Computed values

Task: estimate the SevenNet-0+D3(BJ) (machine-learned potential) result for AgZn2InO4 in I-42m.
Answer: average volume per atom 14.1 Å³ per atom

Task: estimate the revPBE0 result for Sc₂GeSe₄ in C2/m.
Answer: computed band gap 1.52 eV

Task: estimate the optPBE-vdW result for Ge₇Si₅C₂ in R3m.
Answer: formation energy 0.35 eV per atom

Q: What does PBEsol give for Hg₂Mg₂SSe₃ in P3m1 (on the lattice of Cd2Hg2SSe3) (remark: without LO-TO splitting)?
A: The highest Γ-point phonon frequency is 323 cm-1.

Q: What does HSE06 give for NiHf₆Ge₂ in P6̄2m (+1% uniaxial strain along [0001])?
A: The average volume per atom is 19.1 Å³ per atom.

Task: estimate the PET-MAD-S 1.6 (machine-learned potential) result for In₂AlRbI₆ in R3.
Answer: formation energy -0.93 eV per atom

Q: What does MACE-MPA-0 (machine-learned potential) give for Mg₂HgBeS₄ in R3m?
A: The average volume per atom is 21.9 Å³ per atom.

Task: estimate the HSE06 result for CdBaS₂O₈ in R3̄.
Answer: computed band gap 6.55 eV

Q: What does PET-OMat-S (machine-learned potential) give for B7NAs6 in I-4m2?
A: The average volume per atom is 12.7 Å³ per atom.

Task: estimate the BEEF-vdW result for ZnAl2HfN4 in I-42m.
Answer: lowest zone-centre optic mode frequency (negative when imaginary) 162.9 cm-1

Q: What does GFN1-xTB (tight binding) give for 3R-MoSe₂ (-3% uniaxial strain along [11-20], other dimensions held) (remark: doubtful: it relaxed to a cell whose proportions differ from the given one's by over 8%)?
A: The lowest zone-centre optic mode frequency (negative when imaginary) is 131.7 cm-1.

Q: What does r²SCAN give for Al₂Ca₃Se₆ in R3?
A: The formation energy is -1.57 eV per atom.

Task: estimate the r²SCAN result for WTiK₂N₄ in I4̄.
Answer: effective mass of electrons 0.75 mₑ

Task: estimate the AM05 result for Mg₂SrN₂ in P3̄m1 (+1% biaxial strain in the (0001) plane).
Answer: strain energy 1.757 meV/atom and average in-plane stress (σ_xx + σ_yy)/2 (tensile > 0) 2.063 GPa

Task: estimate the LDA result for TlSe-type InGaTe2 in I4/mcm (at 4 GPa).
Answer: lowest zone-centre optic mode frequency (negative when imaginary) 35.01 cm-1

Task: estimate the r²SCAN result for PbCaSO₆ in P312 (remark: without LO-TO splitting).
Answer: highest Γ-point phonon frequency 713 cm-1

Q: What does PBEsol give for AlB₂N₃ in Imm2 (at 2 GPa)?
A: The average volume per atom is 7.2 Å³ per atom.

Task: estimate the r²SCAN+rVV10 result for SrO₄ in P2/m.
Answer: average volume per atom 14.5 Å³ per atom

Q: What does r²SCAN give for Zn4VPN6 in Cm?
A: The average volume per atom is 11.0 Å³ per atom.

Task: estimate the PET-MAD-S 1.6 (machine-learned potential) result for Ca₃SiO in Imma (-3.6% uniaxial strain along [010]) (remark: without LO-TO splitting).
Answer: highest Γ-point phonon frequency 460 cm-1

Q: What does rVV10 give for Al₃GaN₃As in Cm (at 6 GPa)?
A: The electronic density of states near the Fermi level (within about 0.2 eV) is 0.077 states/eV per atom.

Task: estimate the LDA result for TiSn₂S₃Se₃ in P3m1.
Answer: lowest zone-centre optic mode frequency (negative when imaginary) 22.69 cm-1

Task: estimate the PET-OMat-S (machine-learned potential) result for Ag₃YP in P4mm.
Answer: formation energy -0.40 eV per atom

Task: estimate the r²SCAN result for NbZrSc₂Ge₂ in P4̄m2.
Answer: average volume per atom 19.9 Å³ per atom